According to r2SCAN molecular dynamics, the recoil ejection of SiF from the surface of initially clean asymmetric-dimer Si(100)-p(2×2) with F added to a coverage of 5.1 × 10¹⁴ atoms/cm² (one run with SiF recoiling as a unit at an initial 8.243 eV along the outward normal, bound to the surface by 3 Si–Si bonds, its Si starting 1.51 Å below the uppermost atom, 1.18 nm² supercell at 0 K) has an outward normal displacement Δz of SiF at 9.11 fs of 0.52 angstrom, an outward normal displacement Δz of SiF at 19.12 fs of 1.02 angstrom, an outward normal displacement Δz of SiF at 31.21 fs of 1.51 angstrom, an outward normal displacement Δz of SiF at 46.28 fs of 2.02 angstrom, an outward normal displacement Δz of SiF at 62.44 fs of 2.50 angstrom and an outward normal displacement Δz of SiF at 83.3 fs of 3.03 angstrom.